Calculated properties

| compound | space group | functional | remark | result |
|---|---|---|---|---|
| antimony sulfide | C2/m, no. 12 | r²SCAN + SOC | The undoped crystal's own electrons and holes change the coefficient by 10 μV/K or more up to 10¹⁸ per cm³ at 900 K, and the second set's often at heavier doping and lower temperature too. Those values hang on the gap, and on giving electrons and holes the same relaxation time. r2SCAN usually makes a gap too narrow. HSE06 gives these bands a gap of 1.69 eV | Seebeck coefficient α (undoped, direction of maximum σ, T = 600 K) -590 μV/K; undoped Seebeck coefficient along the second-best conducting direction at 600 K -958 μV/K; Seebeck coefficient α without doping (third most conductive axis, T = 600 K) -107 μV/K |
| LaAgSb2 | P4/nmm | r²SCAN + SOC | The undoped crystal's own electrons and holes change the coefficient by 10 μV/K or more up to 10²¹ per cm³ at 300 K, up to 10²¹ at 600 K and up to 10²¹ at 900 K, and the second set's often at heavier doping and lower temperature too. Those values, of which some even have their sign reversed, hang on the overlap, and on giving electrons and holes the same relaxation time. r2SCAN can close a real gap | undoped Seebeck coefficient at 300 K -18 μV/K; undoped Seebeck coefficient at 600 K -28 μV/K; undoped Seebeck coefficient at 900 K -29 μV/K |
| strontium zirconium selenide | Pnma, no. 62 | r²SCAN + SOC | The undoped crystal's own electrons and holes change the coefficient by 10 μV/K or more up to 10¹⁸ per cm³ at 600 K and up to 10¹⁹ at 900 K, and the second set's often at heavier doping and lower temperature too. Those values hang on the gap, and on giving electrons and holes the same relaxation time. r2SCAN usually makes a gap too narrow. HSE06 gives these bands a gap of 0.69 eV | intrinsic c-axis thermopower at 900 K -13 μV/K |
| CuNb13O33 | C2/m | HSE06 + SOC | - | undoped Seebeck coefficient at 900 K -765 μV/K |
| Ga$_7$Se$_{10}$ | R32, no. 155 | r²SCAN + SOC | The holes are so heavy that they may hop rather than move in bands, which the calculation assumes | Seebeck coefficient S$_a$ of the undoped material at 900 K -941 μV/K; intrinsic c-axis thermopower at 900 K -654 μV/K |
| SrSn4Te5 | Immm | r²SCAN + SOC | The undoped crystal's own electrons and holes change the coefficient by 10 μV/K or more up to 10¹⁸ per cm³ at 600 K and up to 10¹⁹ at 900 K, and the second set's often at heavier doping and lower temperature too. Those values hang on the gap, and on giving electrons and holes the same relaxation time. r2SCAN usually makes a gap too narrow. HSE06 gives these bands a gap of 0.48 eV | intrinsic c-axis thermopower at 900 K 3 μV/K |
| ordered SnTe$_{0.25}$S$_{0.75}$ | Pm, no. 6 | HSE06 + SOC | - | Seebeck coefficient α (undoped, direction of maximum σ, T = 300 K) 903 μV/K; undoped Seebeck coefficient along the second-best conducting direction at 300 K -415 μV/K |
| TlHoSe$_2$ | R-3m, no. 166 | HSE06 | - | undoped Seebeck coefficient at 900 K 392 μV/K |
| Ga$_2$AlTe$_3$ | C2/m, no. 12 | HSE06 + SOC | - | undoped Seebeck coefficient at 900 K -135 μV/K |
| BiCuPtS$_3$ | P2$_1$2$_1$2$_1$, no. 19 | r²SCAN + SOC | The undoped crystal's own electrons and holes change the coefficient by 10 μV/K or more up to 10¹⁹ per cm³ at 600 K and up to 10²⁰ at 900 K, and the second set's often at heavier doping and lower temperature too. Those values, of which some even have their sign reversed, hang on the gap, and on giving electrons and holes the same relaxation time. r2SCAN usually makes a gap too narrow | Seebeck coefficient S$_a$ of the undoped material at 600 K -33 μV/K; Seebeck coefficient S$_a$ of the undoped material at 900 K -3 μV/K; Seebeck coefficient along b at zero doping and T = 300 K -34 μV/K; Seebeck coefficient along b at zero doping and T = 600 K -1 μV/K; Seebeck coefficient along b at zero doping and T = 900 K 8 μV/K |
| RbCuPdSe$_5$ | P2$_1$/m, no. 11 | r²SCAN + SOC | The undoped crystal's own electrons and holes change the coefficient by 10 μV/K or more up to 10¹⁸ per cm³ at 900 K, and the second set's often at heavier doping and lower temperature too. Those values hang on the gap, and on giving electrons and holes the same relaxation time. r2SCAN usually makes a gap too narrow | undoped Seebeck coefficient along the second-best conducting direction at 600 K 138 μV/K; undoped Seebeck coefficient along the second-best conducting direction at 900 K 116 μV/K |
| CdBe$_4$Te$_5$ | I-4m2, no. 119 | r²SCAN + SOC | - | Seebeck coefficient S$_a$ of the undoped material at 900 K -108 μV/K |